Computed values

[r2SCAN molecular dynamics] clean (111) surface of platinum, one impact of a neutral 4 eV Xe atom, incidence angle 45° from the surface normal, impact parameters 1.61 and 0.84 Å to two top-layer Pt atoms, slab at 0 K (remark: one trajectory, not a mean): max. Xe depth relative to the highest host atom (positive below, negative above) = -2.18 Å, shortest distance reached between the projectile and any platinum atom = 2.28 Å, maximum recoil energy Er,max of Pt slab atoms = 0.67 eV